C10H8CdN2O4S [P-421m, tetragonal]
functional: r2SCAN+rVV10 shifted to the HSE06 gap
direct absorption edge (α = 1 μm⁻¹): 3.71 eV
calculated excess of the optical onset over the energy gap: 0.31 eV
direct absorption edge (α = 10 μm⁻¹): 4.98 eV
absorption coefficient at 589 nm from direct transitions: 0.00 per μm
limiting efficiency of a 0.5-micrometre-thick solar cell based on the direct absorption spectrum: 0.7 %